First-principles data

BeRu3Ti4 in Im-3m by GGA-PBEsol => E_f -0.6 eV per atom
TaRh2Zn in Pmmm, No. 47 by r²SCAN-L => E_f -0.5 eV per atom
ordered AlP0.4As0.4Sb0.2 in Imm2, No. 44 by GGA-PBEsol => E_f -0.4 eV per atom
LuScN2 in Cmmm, No. 65 by MS0 (remark: doubtful: it includes the strain energy of another functional's geometry) => E_f -2.0 eV per atom
LaAgZnAl2 in Imm2, No. 44 by r²SCAN => E_f -0.4 eV per atom
ordered K0.5Na0.5InBr2 in P2/m, No. 10 by r²SCAN => E_f -1.4 eV per atom
ordered Ga0.5Al1.5NAs in P3m1, No. 156 by PET-OMat-S (machine-learned potential) => E_f -0.4 eV per atom
TiRh4Zn2Ga in P4/mmm, No. 123 by PET-OMat-S (machine-learned potential) => E_f -0.7 eV per atom
NaLi2BiBr6 in R3, No. 146 by WC => E_f -1.4 eV per atom
WTi2C3 in Amm2 by GGA-PBEsol => E_f -0.2 eV per atom
TaMo8 in I4/mmm, No. 139 by HSE06 => E_f -0.1 eV per atom
LaAg5 in F-43m, No. 216 by PBEsol+D3(BJ) (remark: doubtful: it includes the strain energy of another functional's geometry) => E_f -0.1 eV per atom
CdY2SiO6 in R-3, No. 148 by r²SCAN => E_f -3.0 eV per atom
YAlPAs in R3m, No. 160 by r²SCAN => E_f -0.9 eV per atom
HgBe4STe4 in R3m, No. 160 by SOGGA => E_f -0.3 eV per atom
IrPdGe in P-62m, No. 189 by GGA-PBEsol => E_f -0.3 eV per atom